compound  system  functional  remark  C_Q(¹¹⁵In) [MHz]  quadrupolar asymmetry parameter η_Q
amorphous indium-gallium oxide (1:2 In:Ga)  In atom (bonded to 5 O at 2.05 to 2.32 Å), defect-free, quenched sample 5  r2SCAN  such values missed their lab check, which had only other elements; a learned potential made the glass  -287  0.76